| Formula | Symmetry | System | Functional | Remark | Result |
|---|---|---|---|---|---|
| γ-CuTi-type TiAg | - | at p = 1.5 GPa | vdW-DF2 | doubtful | density of states within about 0.2 eV of the Fermi level 0.545 states/eV per atom; mean Fermi velocity 3.329 10⁵ m/s |
| Cs2IrCl3I3 | R3m | - | PBEsol | - | density of states within about 0.2 eV of the Fermi level 0.793 states/eV per atom |
| TiRu₃Al₆ | Amm2 | (010) plane strained biaxially by +1% | r2SCAN | - | density of states within about 0.2 eV of the Fermi level 0.349 states/eV per atom; energy relative to the unstrained cell 2.894 meV/atom; mean in-plane stress, positive in tension 3.176 GPa |
| NiTaNbMo₃ | Cmm2 | - | LDA | - | density of states within about 0.2 eV of the Fermi level 0.743 states/eV per atom |
| Y₂AuAgSb₄ | P4̄m2 | - | r2SCAN | - | density of states within about 0.2 eV of the Fermi level 0.230 states/eV per atom |
| V4CN3 | Pm-3m | -3.6% uniaxial strain along [001] | r2SCAN | - | density of states within about 0.2 eV of the Fermi level 0.718 states/eV per atom; uniaxial stress, positive in tension -27.30 GPa |
| CrTiCN | P4/mmm | - | PBEsol | not the ground state | density of states within about 0.2 eV of the Fermi level 0.626 states/eV per atom; mean Fermi velocity 3.389 10⁵ m/s; spin polarisation near the Fermi level 46.09 %; largest spin moment on one atom 1.605 μB |
| SrZrPd₄Si₄ | P4mm | - | rev-vdW-DF2 | - | density of states within about 0.2 eV of the Fermi level 0.529 states/eV per atom |
| AgLiMnS₂ | I4̄m2 | - | PBEsol | not the ground state | density of states within about 0.2 eV of the Fermi level 0.302 states/eV per atom; spin polarisation near the Fermi level 20.02 %; largest spin moment on one atom 3.863 μB |
| TaTiO₄ | Cmmm | fixed TaNbO₄ cell | PBE | - | density of states within about 0.2 eV of the Fermi level 0.462 states/eV per atom; spin polarisation near the Fermi level 36.89 %; largest spin moment on one atom 0.382 μB |
| ordered LiGaSe₁.₅Te₀.₅ | R3m | fixed In₂Ga₂Se₃Te cell | optB88-vdW | - | density of states within about 0.2 eV of the Fermi level 0.794 states/eV per atom |
| ordered W₃Ga₀.₅Al₀.₅ | Pm3̄ | ε_[110] = -1.2%, uniaxial | PBEsol | - | density of states within about 0.2 eV of the Fermi level 0.392 states/eV per atom; energy relative to the unstrained cell 2.465 meV/atom; uniaxial stress, positive in tension -4.276 GPa |
| VWSi₄ | C2/m | [010] axis strained by +3%, remaining dimensions unchanged | r2SCAN | - | density of states within about 0.2 eV of the Fermi level 0.311 states/eV per atom; uniaxial stress, positive in tension 9.554 GPa |
| NaLaRu₂O₆ | I4̄2m | - | PBE | doubtful | density of states within about 0.2 eV of the Fermi level 0.415 states/eV per atom; spin polarisation near the Fermi level -52.50 % |
| Sc₄IrPtGa₂ | R3̄m | (0001) plane strained biaxially by -1.6% | PBE | - | density of states within about 0.2 eV of the Fermi level 0.492 states/eV per atom |
| PtPdGe2 | Pmc21 | +3% uniaxial strain along [001] | rSCAN | - | density of states within about 0.2 eV of the Fermi level 0.253 states/eV per atom |